Computed values

Th$_{4}$Pa$_{3}$Ru$_{3}$ (space group Pnma) | r2SCAN | elastic shear modulus 31 GPa | Young's modulus (Y) 83 GPa
rhombohedral Ni$_{3}$C | PBE | formation energy 0.1 eV/atom [experiment: Ni3C (hexagonal, R-3c): formation enthalpy = 36 kJ/mol (298 K)]
LaBi(BO$_{3}$)$_{2}$ (space group Pc) | PBE | formation energy -2.4 eV/atom
Cs$_{3}$Mn$_{2}$F$_{9}$ (space group C2) | r2SCAN+U+rVV10 | density 4.44 g cm⁻³ | energy above the convex hull of competing phases 50 meV atom⁻¹
Eu$_{2}$NiBeSi$_{2}$ (space group P-6m2) | r2SCAN | net magnetic moment μ 0.0 μB/atom
Mn(NH$_{3}$)$_{2}$S (space group Imm2) | r2SCAN+rVV10 | net magnetic moment μ 0.0 μB/atom
LaScGe (space group Pnma) | r2SCAN | net magnetic moment μ 0.6 μB/atom
vacancy-ordered double perovskite Cs2PtCl6 (space group Fm-3m, #225) | r2SCAN | density 4.05 g cm⁻³ | energy above the convex hull of competing phases -200 meV atom⁻¹ | E$_{coh}$ 3.17 eV/atom [experiment: density = 4.197 g/cm³]
LuCuTe$_{2}$ (space group P3m1) | r2SCAN+rVV10 | formation energy -1.0 eV/atom
UMo$_{4}$Ir$_{15}$ (space group R-3m), compare: mixture | LDA against the same mixture | LDA energy relative to the mixture of competing phases 38 meV atom⁻¹
Zr$_{2}$Fe$_{3}$Ni$_{9}$P$_{7}$ (space group P-6) | PBEsol | formation energy -0.8 eV/atom
Co9Ni (space group R-3m) | r2SCAN | cell volume per atom 11 A^3/atom